{"formula": "YLu2N3", "sg": "Immm, orthorhombic", "case": "(010) face, 9.6 Å thin film", "xc": "HSE06", "computed minimum direct band gap [eV]": 1.126}
{"formula": "Al2CoRu", "sg": "P4/mmm, tetragonal", "case": "(110) face, 4.1 Å thin film", "xc": "LDA", "workfunction [eV]": 5.0}
{"formula": "AuPd", "sg": "R-3m, rhombohedral", "case": "(11-20) face, 7.2 Å thin film", "xc": "PBE", "N(E) within ~0.2 eV of EF [states/eV per atom]": 0.768}
{"formula": "Mn (manganese metal)", "sg": "Fm-3m, cubic", "case": "(111) face, 14.0 Å thin film", "xc": "PBE", "remark": "doubtful", "workfunction [eV]": 5.2, "expt.": "Mn (I-43m): work function 3.83 eV (average of many determinations)"}
{"formula": "cubic lutetium dihydride", "case": "neutral V_{H}, supercell of 24 atoms", "xc": "LDA", "N(E) within ~0.4 eV of EF [states/eV per atom]": 0.238}
{"formula": "lacunar spinel GaV4S8", "sg": "F-43m, cubic", "case": "(001) face, 4.9 Å thin film", "xc": "MACE-MPA-0 (machine-learned potential)", "surface energy σ [J/m²]": 0.3}
{"formula": "SnSi3", "sg": "Fmm2", "case": "(010) surface, 14.5 Å film, hydrogen-capped", "xc": "PBEsol", "computed minimum direct band gap [eV]": 0.577}
{"formula": "Ba2HfZrS6", "sg": "P4/mmm", "xc": "HSE06@PBE", "computed VBM–CBM gap [eV]": 1.6}
{"formula": "MnFeTe2", "sg": "P-3m1", "case": "(10-10) surface, 10.6 Å film", "xc": "LDA", "remark": "doubtful: it includes the strain energy of another functional's geometry", "surface energy σ [J/m²]": 0.9}
{"formula": "AlSc2YN4", "sg": "Cm, monoclinic", "xc": "PBEsol", "E_form [eV atom⁻¹]": -1.7}
{"formula": "ReMoW2S8", "sg": "Pm, monoclinic", "xc": "PET-OMat-S (machine-learned potential)", "remark": "doubtful: it includes the strain energy of another functional's geometry", "E_form [eV atom⁻¹]": -0.7}
{"formula": "NiRu", "sg": "R-3m, rhombohedral", "case": "Al_{Ni}, 1 in every 16 substituted", "xc": "LDA", "N(E) within ~0.4 eV of EF [states/eV per atom]": 1.450}
{"formula": "C54 titanium disilicide", "sg": "Fddd, orthorhombic", "case": "(010) face, 10.2 Å thin film", "xc": "AM05", "workfunction [eV]": 4.4, "expt.": "TiSi2 (Fddd): work function 4.1 eV"}
{"formula": "cuprite (dicopper oxide)", "case": "(111) face, 4.9 Å thin film", "xc": "PBEsol", "average nearest-neighbor distance [Å]": 1.824, "z_max − z_min of the slab's atomic positions [Å]": 3.911, "minimum nearest-neighbour distance [Å]": 1.804}
{"formula": "Li2Mg4GaAg", "sg": "P4/mmm", "xc": "PET-MAD-S 1.6 (machine-learned potential)", "ΔH_mix relative to LiMg2Ag (Fm-3m) and LiMg2Ga (Fm-3m) [meV atom⁻¹]": -14.69}
{"formula": "NiCoMn2", "sg": "P4/mmm, tetragonal", "case": "(110) face, 6.1 Å thin film", "xc": "PBEsol", "computed VBM–CBM gap [eV]": 0.0}
{"formula": "Os2LuSi2", "sg": "I4/mmm, tetragonal", "xc": "PBEsol", "E_form [eV atom⁻¹]": -0.7}
{"formula": "AlN (aluminium nitride)", "sg": "F-43m, cubic", "case": "(110) face, 4.7 Å thin film", "xc": "PBE0@PBE", "ionization energy [eV]": 6.5, "expt.": "AlN (P63mc): ionisation energy 9.5 eV (air-exposed epitaxial film, unchanged after sputter and anneal, synchrotron ARUPS)"}
{"formula": "Al2AsSb", "sg": "P-4m2, tetragonal", "case": "Se_{Sb}, 1 in every 8 substituted", "xc": "LDA", "computed widest band gap in the vicinity of the Fermi level [eV]": 0.627, "computed occupied-unoccupied gap [eV]": 0.000}
{"formula": "TaYBr7Cl", "sg": "P1, triclinic", "xc": "PBE+D3(BJ)", "remark": "doubtful", "hole conductivity effective mass (directional harmonic mean) [m0]": 1.617}
{"formula": "YSc2In3N6", "sg": "P3m1", "case": "neutral N interstitial, 36-atom cell, from the pure elements", "xc": "PBE", "remark": "doubtful: it includes the strain energy of another functional's geometry", "ΔEf [eV]": 3.0}
{"formula": "Hg4Te3S", "sg": "P-43m", "xc": "Stillinger-Weber (force field)", "Voigt–Reuss–Hill shear modulus [GPa]": 15.90, "Young's modulus (Voigt–Reuss–Hill average) [GPa]": 42.90, "largest normal-mode wavenumber at the simulation cell's Brillouin-zone center [cm-1]": 321.1, "ΔH_mix relative to HgTe (F-43m) and HgS (F-43m) [meV atom⁻¹]": 15.33, "ν (Hill average)": 0.349, "isotropic aggregate VP [km/s]": 2.916}
{"formula": "MAX-phase AlTi2N", "case": "neutral Al_{N}, 32 atoms per supercell, pure elements as reference", "xc": "PET-MAD-S 1.6 (machine-learned potential)", "ΔEf [eV]": 9.0}
{"formula": "Ge3Si6C", "sg": "Cm, monoclinic", "xc": "PBE", "remark": "doubtful: it includes the strain energy of another functional's geometry", "E_form [eV atom⁻¹]": 0.2}
{"formula": "Co2Zr2PSb", "sg": "R3m, rhombohedral", "case": "neutral Zr_{Sb}, supercell of 24 atoms", "xc": "PBE", "average outward breathing displacement of the defect's nearest neighbours [Å]": -0.060, "max. displacement of host atoms [Å]": 0.067}
{"formula": "β-thorium(IV) chloride", "case": "(110) face, 9.0 Å thin film", "xc": "HSEsol", "ionization energy [eV]": 9.1}
{"formula": "NbIr2BiS8", "case": "free-standing 2D crystal", "xc": "r2SCAN", "remark": "doubtful", "electron affinity [eV]": 5.7}
{"formula": "VSc2N3", "sg": "P-3m1, trigonal", "xc": "r2SCAN+D3(BJ)", "N(E) within ~0.2 eV of EF [states/eV per atom]": 0.273}
{"formula": "cubic barium dichloride", "sg": "Fm-3m, cubic", "case": "(111) face, 4.2 Å thin film", "xc": "PBEsol", "surface energy σ [J/m²]": 0.2}
{"formula": "1T-platinum(IV) selenide", "sg": "P-3m1, trigonal", "case": "free-standing 2D crystal, 1 ML", "xc": "r2SCAN+D3(BJ)", "energy of cleavage [J/m²]": 0.4}
{"formula": "Ni2Pd", "sg": "P-3m1, trigonal", "xc": "PBE", "computed VBM–CBM gap [eV]": 0.0}
{"formula": "GaInSe2", "sg": "P63mc, hexagonal", "case": "P_{Se} (next to 3 Ga), 6.25% P-doped, under -1.5% (0001) epitaxial strain", "xc": "LDA", "remark": "doubtful", "total spin magnetic moment of the cell [μ_B]": 0.001, "maximum spin magnetic moment on a single atom [μ_B]": 0.000}